Calculated properties

DFT (r2SCAN) run on La2RhSn4 (Amm2), (010) surface, 11.5 Å film (remark: doubtful: the cell's symmetry or starting geometry may have kept it from a lower structure) finished: electronic density of states near the Fermi level (within about 0.2 eV) = 0.685 states/eV per atom
DFT (r2SCAN) run on (11-20) LaZrNi₂Ge₂ surface (No. 164), 8.3 Å film finished: electronic density of states near the Fermi level (within about 0.2 eV) = 0.670 states/eV per atom
MS0 run on Sc₅RhAu₄ (No. 123) finished: electronic density of states near the Fermi level (within about 0.2 eV) = 0.592 states/eV per atom
DFT (r2SCAN) run on (10-10) La₂Rh₃Zn surface (No. 194), 9.6 Å film finished: electronic density of states near the Fermi level (within about 0.2 eV) = 0.658 states/eV per atom
r²SCAN+SOC run on (10-11) VSn surface (No. 191), 7.6 Å film (remark: doubtful: the average over energy may be far from the value at the Fermi level itself, and can even change the other way) finished: electronic density of states near the Fermi level (within about 0.2 eV) = 0.819 states/eV per atom
DFT-PBEsol run on Pd6SnSb2 (P-62m) finished: electronic density of states near the Fermi level (within about 0.2 eV) = 0.350 states/eV per atom
hybrid DFT (HSE06) run on YFe₄Ge₂, (100)-oriented slab, about 7 Å thick, with Sn for the outermost Ge finished: electronic density of states near the Fermi level (within about 0.2 eV) = 0.443 states/eV per atom, spin polarisation in the vicinity of the Fermi level = -2.66 %, largest local magnetic moment (spin contribution) = 3.018 μ_B
HISS run on CaPd₂Sn, (100)-oriented slab, about 8 Å thick (on the ordered crystal's own axes), with Ge for the outermost Sn finished: electronic density of states near the Fermi level (within about 0.2 eV) = 0.389 states/eV per atom
DFT-PBEsol run on Fe₃CoNi, (11-20)-oriented slab, about 7 Å thick, with Al for the outermost Fe finished: electronic density of states near the Fermi level (within about 0.2 eV) = 1.043 states/eV per atom, spin polarisation in the vicinity of the Fermi level = -39.94 %, largest local magnetic moment (spin contribution) = 2.391 μ_B
DFT-PBEsol run on Pt4NiCu5, (100) film, about 13 Å thick (on the ordered crystal's own axes), with Co for the outermost Cu finished: electronic density of states near the Fermi level (within about 0.2 eV) = 1.016 states/eV per atom, spin polarisation in the vicinity of the Fermi level = -49.58 %, largest local magnetic moment (spin contribution) = 2.079 μ_B
hybrid DFT (HSE06) run on CoPt₃ (No. 221) finished: electronic density of states near the Fermi level (within about 0.2 eV) = 0.521 states/eV per atom, spin polarisation in the vicinity of the Fermi level = 3.71 %, largest local magnetic moment (spin contribution) = 2.499 μ_B [experiment: ordered moment 1.64 μB (L1_2 ordered, for Co, bulk, chemically ordered, polarized neutron scattering)]
r²SCAN+rVV10 run on Ti2Ni3Si4 (Cmce), (110) surface, 4.7 Å film finished: electronic density of states near the Fermi level (within about 0.2 eV) = 0.704 states/eV per atom
DFT-PBEsol run on TaNi₇As₂ (No. 139) finished: electronic density of states near the Fermi level (within about 0.2 eV) = 0.737 states/eV per atom, G_VRH = 57.07 GPa, polycrystalline Young's modulus (Hill) = 155.8 GPa, elastic stiffness c11 = 241.4 GPa, elastic stiffness c12 = 166.3 GPa, elastic stiffness c13 = 171.4 GPa
DFT (r2SCAN) run on (100) Sc₂Ge surface (No. 129), 10.1 Å film finished: electronic density of states near the Fermi level (within about 0.2 eV) = 0.872 states/eV per atom
DFT (r2SCAN) run on (001) TaNb₂W₈ surface (No. 12), 20.6 Å film finished: electronic density of states near the Fermi level (within about 0.2 eV) = 0.570 states/eV per atom
HISS run on (110) PtAu₄Ag surface (No. 36), 8.4 Å film (remark: doubtful) finished: electronic density of states near the Fermi level (within about 0.2 eV) = 0.331 states/eV per atom